Calculated properties

Calculations on H₂ dissociation (H₂* → 2 H*) on Ir(111) with 7.8 preadsorbed CO per nm² (1.03 nm² surface supercell) with RPBE//rev-vdW-DF2 (remark: not checked against measurements) yield a reaction energy (each species adsorbed separately) of -0.37 eV.
Calculations on the conversion of adsorbed CH₂CCH and adsorbed oxygen into adsorbed CHCCH and adsorbed OH on Rh(100) with optB88-vdW//rev-vdW-DF2 (remark: not checked against measurements) yield a reaction energy (each species adsorbed separately) of 0.23 eV.